crystal	space group	method	remark	energy of mixing from ScN and AlN in the Fm-3m structure [meV/atom]
tetragonal ScAlN$_{2}$	P4/mmm	revPBE	doubtful: it includes the strain energy of another functional's geometry	183.0
cubic ScAl$_{3}$N$_{4}$	Pm$\bar{3}$m	r2SCAN	doubtful: it includes the strain energy of another functional's geometry	191.3